Calculated properties

r²SCAN predicts that Ca₇SnN₆ (space group Ibam) (absolute temperature 300 K) has a cutoff frequency for 50% of the phonon heat transport in 100 nm grains of 72 cm-1 and a cutoff frequency for 90% of the phonon heat transport in 100 nm grains of 246 cm-1.

r²SCAN gives zinc(II) sulfide (space group P3m1) (absolute temperature 300 K) a cutoff frequency for 50% of the phonon heat transport in 100 nm grains of 74 cm-1 and a cutoff frequency for 90% of the phonon heat transport in 100 nm grains of 141 cm-1.

r²SCAN gives Gd₄Ga₂O₉ (space group P2₁/c) (absolute temperature 300 K) a cutoff frequency for 50% of the phonon heat transport in 100 nm grains of 45 cm-1 and a cutoff frequency for 90% of the phonon heat transport in 100 nm grains of 124 cm-1.

r2SCAN+rVV10 gives CaIn2P2 (space group R-3m) (at 300 K) a cutoff frequency for 50% of the phonon heat transport in 100 nm grains of 65 cm-1 and a cutoff frequency for 90% of the phonon heat transport in 100 nm grains of 185 cm-1.

r²SCAN gives wurtzite-stannite Ag₂ZnGeS₄ (absolute temperature 300 K) a cutoff frequency for 50% of the phonon heat transport in 100 nm grains of 38 cm-1 and a cutoff frequency for 90% of the phonon heat transport in 100 nm grains of 148 cm-1.

r²SCAN gives Ca₃GaN₃ (space group Cmcm) (absolute temperature 300 K) a cutoff frequency for 50% of the phonon heat transport in 100 nm grains of 99 cm-1 and a cutoff frequency for 90% of the phonon heat transport in 100 nm grains of 302 cm-1.

r²SCAN gives N-melilite (Y₂Si₃O₃N₄) (absolute temperature 600 K) a cutoff frequency for 50% of the phonon heat transport in 100 nm grains of 101 cm-1 and a cutoff frequency for 90% of the phonon heat transport in 100 nm grains of 699 cm-1.

r2SCAN+U gives AgNiFeF₆ (space group P3̄1c) (absolute temperature 300 K) a cutoff frequency for 50% of the phonon heat transport in 100 nm grains of 54 cm-1 and a cutoff frequency for 90% of the phonon heat transport in 100 nm grains of 216 cm-1.

r²SCAN gives lanthanum magnesium titanate (space group P2₁/c) (absolute temperature 300 K) a cutoff frequency for 50% of the phonon heat transport in 100 nm grains of 66 cm-1 and a cutoff frequency for 90% of the phonon heat transport in 100 nm grains of 346 cm-1.

r²SCAN gives PbAlO(BO3) (space group Pnma) (at 300 K) a cutoff frequency for 50% of the phonon heat transport in 100 nm grains of 63 cm-1 and a cutoff frequency for 90% of the phonon heat transport in 100 nm grains of 355 cm-1.

r²SCAN predicts that Sr₂SnN₂ (space group Cmce) (absolute temperature 600 K) has a cutoff frequency for 50% of the phonon heat transport in 100 nm grains of 57 cm-1 and a cutoff frequency for 90% of the phonon heat transport in 100 nm grains of 144 cm-1.

r²SCAN gives CuSeO4 (space group Pnma) (at 600 K) a cutoff frequency for 50% of the phonon heat transport in 100 nm grains of 62 cm-1 and a cutoff frequency for 90% of the phonon heat transport in 100 nm grains of 261 cm-1.

r2SCAN+U gives ferric selenite (space group P6₃/m) (absolute temperature 300 K) a cutoff frequency for 50% of the phonon heat transport in 100 nm grains of 50 cm-1 and a cutoff frequency for 90% of the phonon heat transport in 100 nm grains of 143 cm-1.

r²SCAN predicts that SrCa(O2)2 (space group C2) (at 300 K) has a cutoff frequency for 50% of the phonon heat transport in 100 nm grains of 92 cm-1 and a cutoff frequency for 90% of the phonon heat transport in 100 nm grains of 211 cm-1.

r2SCAN+rVV10 gives Ca₂GaSbSe₅ (space group Cmc2₁) (absolute temperature 300 K) a cutoff frequency for 50% of the phonon heat transport in 100 nm grains of 46 cm-1 and a cutoff frequency for 90% of the phonon heat transport in 100 nm grains of 144 cm-1.

r²SCAN predicts that SrMg₂WN₄ (space group Pmn2₁) (absolute temperature 600 K) has a cutoff frequency for 50% of the phonon heat transport in 100 nm grains of 66 cm-1 and a cutoff frequency for 90% of the phonon heat transport in 100 nm grains of 236 cm-1.

r²SCAN predicts that hexagonal gallium sesquisulfide (space group P6₁) (absolute temperature 600 K) has a cutoff frequency for 50% of the phonon heat transport in 100 nm grains of 46 cm-1 and a cutoff frequency for 90% of the phonon heat transport in 100 nm grains of 84 cm-1.

r²SCAN predicts that PbGaO(BO₃) (space group Pnma) (absolute temperature 600 K) has a cutoff frequency for 50% of the phonon heat transport in 100 nm grains of 50 cm-1 and a cutoff frequency for 90% of the phonon heat transport in 100 nm grains of 309 cm-1.

r2SCAN+U gives ScGaCr₂O₆ (space group R3) (absolute temperature 600 K) a cutoff frequency for 50% of the phonon heat transport in 100 nm grains of 115 cm-1 and a cutoff frequency for 90% of the phonon heat transport in 100 nm grains of 280 cm-1.

r²SCAN gives CuIn₂AsS₂ (space group I4̄m2) (absolute temperature 300 K) a cutoff frequency for 50% of the phonon heat transport in 100 nm grains of 45 cm-1 and a cutoff frequency for 90% of the phonon heat transport in 100 nm grains of 88 cm-1.

r²SCAN predicts that SrCaFe₂As₂F₂ (space group P4mm) (absolute temperature 300 K) has a cutoff frequency for 50% of the phonon heat transport in 100 nm grains of 81 cm-1 and a cutoff frequency for 90% of the phonon heat transport in 100 nm grains of 229 cm-1.

r2SCAN+rVV10 predicts that Th3P4-type Th₃As₄ (absolute temperature 600 K) has a cutoff frequency for 50% of the phonon heat transport in 100 nm grains of 55 cm-1 and a cutoff frequency for 90% of the phonon heat transport in 100 nm grains of 110 cm-1.

r2SCAN+U predicts that AgMnPdO4 (space group Imma) (at 600 K) has a cutoff frequency for 50% of the phonon heat transport in 100 nm grains of 88 cm-1 and a cutoff frequency for 90% of the phonon heat transport in 100 nm grains of 347 cm-1.

r2SCAN+U predicts that MgCrF4 (space group C2/c) (at 600 K) has a cutoff frequency for 50% of the phonon heat transport in 100 nm grains of 86 cm-1 and a cutoff frequency for 90% of the phonon heat transport in 100 nm grains of 357 cm-1.